CaMnF6 (Fm-3m)
functional: r2SCAN+U
V/N: 17 Å³ per atom

titanium nickel tin (Pnma)
functional: r2SCAN
electric field gradient Vzz at Ti: -1.19 ×10²¹ V/m²
(Vxx − Vyy)/Vzz at the Ti site: 0.84
Ti quadrupolar coupling constant CQ (absolute value): 7.11 MHz
max. NQR freq. (Ti): 1.41 MHz
electric field gradient Vzz at Ni: -1.88 ×10²¹ V/m²
(Vxx − Vyy)/Vzz at the Ni site: 0.57

Ba2RhTiO6 (Fm-3m)
functional: HSE06
calculated band gap in one spin channel: 2.84 eV

Y3Rh9Si2Bi3 (P-62m)
functional: r2SCAN
width of the photon-energy range with hyperbolic dispersion: 0.00 eV
mean interband ε″ (800–2500 nm): 36

Cs2PaAt6 (Fm-3m)
functional: r2SCAN+rVV10 shifted to the HSE06 gap
direct absorption onset at α = 10 μm⁻¹: 4.79 eV
absorption coefficient at 589 nm from direct transitions: 0.00 per μm
ideal PCE at 0.5 μm absorber thickness (direct transitions only): 0.1 %

PrCo2P2 (I4/mmm)
functional: r2SCAN
local magnetic moment on Co excluding 4f moments: 0.84 μ_B

half-Heusler VCoSn (F-43m)
functional: r2SCAN
calculated lowest direct bandgap: 1.38 eV
calculated Eg (with SOC): 0.85 eV

Cs2Sn2SeS2 (C2/m), 119Sn Mössbauer spectrum
functional: r2SCAN+rVV10
chemical isomer shift of tin relative to SnO2 or CaSnO3: 2.98 mm/s
Sn quadrupole splitting: 0.63 mm/s
electric field gradient Vzz at Sn: -7.52 ×10²¹ V/m²
(Vxx − Vyy)/Vzz at the Sn site: 0.31

HfVCr4 (F-43m)
functional: r2SCAN
reflectivity (450 nm): 64 %
reflectivity (550 nm): 67 %
reflectivity (633 nm): 68 %
reflectivity (650 nm): 68 %

cadmium phosphite (R-3)
functional: r2SCAN
cadmium 4d occupation number per atom: 10
normalized first moment of the occupied Cd 4d projected density of states about the VBM: -5.88 eV
hydrogen 1s occupation number per atom: 1.1
normalized first moment of the occupied H 1s projected density of states about the VBM: -3.91 eV
phosphorus 3p occupation number per atom: 1.4
normalized first moment of the occupied P 3p projected density of states about the VBM: -5.14 eV

Y6Ir2Ga (Immm)
functional: r2SCAN
DOS(EF) (with SOC): 0.67 per eV per atom

Mg2Co2P (P4/mbm)
functional: r2SCAN
cobalt 3d occupation number per atom: 8.1
centroid of the occupied Co 3d PDOS (EF = 0): -2.24 eV
phosphorus 3p occupation number per atom: 4.2
centroid of the occupied P 3p PDOS (EF = 0): -5.06 eV